| formula | system | functional | remark | result |
|---|---|---|---|---|
| H-covered Si(111) | reaction Ga(CH3)3(g) + H* → Ga(CH3)2* + CH4(g) (exchange with a surface group; the two bonds swap partners) at a surface Si atom, 1.15 nm² cell | r2SCAN+rVV10 | not checked against measurements | ΔE‡ (from the adsorbed state) 1.11 eV; TS energy vs. separated reactants 0.74 eV; energy barrier of the reverse surface reaction, from adsorbed products 1.81 eV; Ea,overall incl. desorption (largest energy increase from any state to a later one) 1.11 eV |
| β-phase Si3N4(0001) at coverages of 6.0 NH2 nm⁻² and 6.0 NH nm⁻² | reaction N-H* + LaCp3 → N-La(C5H5)2* + CpH (first ligand exchange), 1.50 nm² cell | RPBE//r2SCAN+rVV10 | r2SCAN+rVV10 missed its lab check on barriers | intrinsic activation energy (adsorbed state to transition state) 1.89 eV; energy of the transition state with respect to the infinitely separated reactants 2.40 eV; reverse energy barrier from the product state before desorption 0.40 eV; overall ΔE‡ including the desorption step (greatest rise from any state to any that follows it) 2.40 eV |
| Ge(111) with one H bonded to every outermost Ge atom | etch step (*Ge)3Ge(OCH3) + HCl(g) → (*Ge)2GeCl(OCH3) + *GeH (HCl breaking the Ge-Ge back bond), 1.25 nm² cell | HSE06-D3(BJ)//r2SCAN+rVV10 | r2SCAN+rVV10 missed its lab check on barriers | barrier height measured from the adsorbed state 2.08 eV; ETS relative to the separated reactants 1.61 eV; energy barrier for the back reaction 1.37 eV |
| amorphous HfO2 at zero adsorbate coverage | etch step NF3(g) → 2 F (each on 1 Hf) + NF (on 1 O), with the surface's Hf-O parted (NF3 breaking its N-F bond), 1.19 nm² cell | HSE06-D3(BJ)//r2SCAN+rVV10 | not checked against measurements; one patch of a glass that a learned potential made | barrier height measured from the adsorbed state 0.36 eV; ETS relative to the separated reactants -0.11 eV; energy barrier for the back reaction 4.74 eV; Ea,overall (largest rise from any state to a later one) 0.36 eV |